Calculated properties

optPBE-vdW run on tetragonal BaCaPt(100) slab (space group No. 129), 11.8 Å film finished: electron work function = 2.85 eV
LDA run on NbWTe4, sheet finished: electron work function = 5.26 eV
r²SCAN run on cubic Mg2PdSc(110) slab (space group No. 216), 7.1 Å film finished: electron work function = 3.79 eV
r²SCAN run on monoclinic Al3Cu7(110) slab (space group No. 12), 3.6 Å film (remark: doubtful: the cells may differ in a second way, such as a distortion that only some of them made, so their differences needn't come from the stated change) finished: electron work function = 4.47 eV